Simulation summary

Formula  Space group  Method  Colour CIELAB (L*)  Colour CIELAB (a*)  Colour CIELAB (b*)  Colour CIELAB (C*)
Mg2Pt3Si2  R3m  r2SCAN  78  -1  17  17
LaFeGeN  P4/nmm  r2SCAN  66  7  1  7
WNi4Pd3  I4/mmm  r2SCAN  85  -1  -1  1
CsTl2ZrBr8  P2/m  r2SCAN+rVV10  41  0.00  -10  10